We ran r2SCAN with HSE06 band edges on As on Si's site in 21R-SiC (R3m) (site 3a at 0 0 0.62, in the growth that favours it most) and found that its defect formation energy at the valence band maximum (q = +1) is 0.12 eV and its defect formation energy at the valence band maximum (q = 0) is 2.79 eV.
We ran r2SCAN+rVV10 with HSE06 band edges on Ag vacancy in BaAgSb (P63/mmc) (in the growth that favours it most) and found that its defect formation energy at the valence band maximum (q = 0) is 0.06 eV and its defect formation energy at the valence band maximum (q = -1) is 0.07 eV.
We ran r2SCAN with HSE06 band edges on a vacant In site in AgZn$_{2}$InS$_{4}$ (I$\bar{4}$2m) (optimal growth conditions for forming the defect) (remark: further charges may be stable) and found that its defect formation energy at the valence band maximum (q = +3) is 1.57 eV, its defect formation energy at the valence band maximum (q = +2) is 1.26 eV, its defect formation energy at the valence band maximum (q = +1) is 1.68 eV, its defect formation energy at the valence band maximum (q = 0) is 2.52 eV, its defect formation energy at the valence band maximum (q = -1) is 3.52 eV and its defect formation energy at the valence band maximum (q = -2) is 4.90 eV.
When interstitial S in Zn2SeS (P-4m2) (in the growth that favours it most) is calculated with r2SCAN with HSE06 band edges, the defect formation energy at the valence band maximum (q = +2) is 1.81 eV, the defect formation energy at the valence band maximum (q = +1) is 1.66 eV, the defect formation energy at the valence band maximum (q = 0) is 2.18 eV, the defect formation energy at the valence band maximum (q = -1) is 5.42 eV and the defect formation energy at the valence band maximum (q = -2) is 7.55 eV.